Computed values

crystal	symmetry	system	theory	ε_zz (z normal to the (0001) plane) [%]
HfW2O8 (hafnium tungstate)	P-3m1, #164	under biaxial strain of -0.8% in the (0001) plane	HSE06+D3	1.494
chi-WCo3	-	under biaxial strain of -1% in the (0001) plane	r²SCAN	0.592
WMo3S6Te2	P3m1, #156	under biaxial strain of +2.4% in the (0001) plane	r²SCAN+rVV10	-0.992
BiTeF	P63mc, #186	under biaxial strain of +2% in the (0001) plane	r²SCAN	-2.644
RbLiSnCl6	P312, #149	under biaxial strain of -0.8% in the (0001) plane	HSE	0.792
Hg4Zn2S3Se3	P3m1, #156	under biaxial strain of -1.5% in the (0001) plane	r²SCAN	1.185
GaAlBAs3	P3m1, #156	under biaxial strain of -3% in the (0001) plane	r²SCAN	1.228
Sc2PbTiO6	R3, #146	under biaxial strain of +3.6% in the (0001) plane	r²SCAN	-2.913